DFT results

| compound | symmetry | functional | remark | energy relative to the P4/ncc phase [meV per atom] |
|---|---|---|---|---|
| h-tungstic oxide | P6/mmm, #191 | GGA-PBE | doubtful: it includes the strain energy of another functional's geometry | 27.55 |
| WSe3 | P6/mmm | revTPSS | doubtful: it includes the strain energy of another functional's geometry | 261.1 |